DFT results

[GGA-PBE] hexagonal MnTaB4 in P63mc, spins alternating (0001) planes: magnetic moment = 0.00 μB per atom
[GGA-PBE] CaNi4O8 in R-3m: magnetic moment = 0.14 μB per atom